Task: estimate the DFT (r2SCAN) result for Sc2NiSn2 intermetallic [C2/m, monoclinic].
Answer: reflectivity for light of wavelength 450 nm 46 %, reflectivity for light of wavelength 550 nm 45 %, reflectivity for light of wavelength 633 nm 48 % and reflectivity for light of wavelength 650 nm 49 %

Task: estimate the r2SCAN+rVV10 result for Ba2PtBi6 intermetallic [P-3m1, trigonal].
Answer: reflectivity for light of wavelength 450 nm 55 %, reflectivity for light of wavelength 550 nm 61 %, reflectivity for light of wavelength 633 nm 65 % and reflectivity for light of wavelength 650 nm 65 %

Q: What does DFT (r2SCAN) give for MoRh5Zn4 intermetallic [P4/mmm, tetragonal]?
A: The reflectivity for light of wavelength 450 nm is 55 %, the reflectivity for light of wavelength 550 nm is 56 %, the reflectivity for light of wavelength 633 nm is 57 % and the reflectivity for light of wavelength 650 nm is 58 %.

Task: estimate the DFT (r2SCAN) result for Sc4GeSe2S [P2/m].
Answer: reflectivity for light of wavelength 450 nm 31 %, reflectivity for light of wavelength 550 nm 37 %, reflectivity for light of wavelength 633 nm 33 % and reflectivity for light of wavelength 650 nm 32 %

Q: What does DFT (r2SCAN) give for La4N3F [Cmmm]?
A: The reflectivity for light of wavelength 450 nm is 14 %, the reflectivity for light of wavelength 550 nm is 10 %, the reflectivity for light of wavelength 633 nm is 10 % and the reflectivity for light of wavelength 650 nm is 14 %.

Q: What does DFT (r2SCAN) give for Ti2V3Mn intermetallic [R-3m, rhombohedral]?
A: The reflectivity for light of wavelength 450 nm is 61 %, the reflectivity for light of wavelength 550 nm is 64 %, the reflectivity for light of wavelength 633 nm is 64 % and the reflectivity for light of wavelength 650 nm is 64 %.

Task: estimate the DFT (r2SCAN) result for ScHf3Zr2 [P-62m].
Answer: reflectivity for light of wavelength 450 nm 56 %, reflectivity for light of wavelength 550 nm 58 %, reflectivity for light of wavelength 633 nm 57 % and reflectivity for light of wavelength 650 nm 57 %

Q: What does DFT (r2SCAN) give for Sr2Ni4GeAs3 [P-4m2]?
A: The reflectivity for light of wavelength 450 nm is 24 %, the reflectivity for light of wavelength 550 nm is 47 %, the reflectivity for light of wavelength 633 nm is 54 % and the reflectivity for light of wavelength 650 nm is 55 %.

Task: estimate the DFT (r2SCAN) result for InV4GeC2 [P-6m2, hexagonal].
Answer: reflectivity for light of wavelength 450 nm 45 %, reflectivity for light of wavelength 550 nm 51 %, reflectivity for light of wavelength 633 nm 53 % and reflectivity for light of wavelength 650 nm 52 %

Q: What does DFT (r2SCAN) give for Al2Cu2PdRhTi2 [P-4m2, tetragonal]?
A: The reflectivity for light of wavelength 450 nm is 40 %, the reflectivity for light of wavelength 550 nm is 46 %, the reflectivity for light of wavelength 633 nm is 53 % and the reflectivity for light of wavelength 650 nm is 55 %.

Q: What does DFT (r2SCAN) give for cubic Laves phase Cr2Ti?
A: The reflectivity for light of wavelength 450 nm is 61 %, the reflectivity for light of wavelength 550 nm is 65 %, the reflectivity for light of wavelength 633 nm is 69 % and the reflectivity for light of wavelength 650 nm is 69 %.

Task: estimate the DFT (r2SCAN) result for ZrPt2Cu2 [C2/m].
Answer: reflectivity for light of wavelength 450 nm 52 %, reflectivity for light of wavelength 550 nm 53 %, reflectivity for light of wavelength 633 nm 52 % and reflectivity for light of wavelength 650 nm 52 %

Task: estimate the DFT (r2SCAN) result for Y6P5Br [C2/m, monoclinic].
Answer: reflectivity for light of wavelength 450 nm 31 %, reflectivity for light of wavelength 550 nm 29 %, reflectivity for light of wavelength 633 nm 23 % and reflectivity for light of wavelength 650 nm 21 %

Task: estimate the r2SCAN+rVV10 result for SbP2 [C2/m, monoclinic].
Answer: reflectivity for light of wavelength 450 nm 41 %, reflectivity for light of wavelength 550 nm 44 %, reflectivity for light of wavelength 633 nm 45 % and reflectivity for light of wavelength 650 nm 46 %

Task: estimate the DFT (r2SCAN) result for CaYAg6 intermetallic [Pm-3, cubic].
Answer: reflectivity for light of wavelength 450 nm 53 %, reflectivity for light of wavelength 550 nm 65 %, reflectivity for light of wavelength 633 nm 63 % and reflectivity for light of wavelength 650 nm 62 %

Task: estimate the DFT (r2SCAN) result for Ag4In3Sn intermetallic [Pmm2, orthorhombic].
Answer: reflectivity for light of wavelength 450 nm 79 %, reflectivity for light of wavelength 550 nm 80 %, reflectivity for light of wavelength 633 nm 79 % and reflectivity for light of wavelength 650 nm 78 %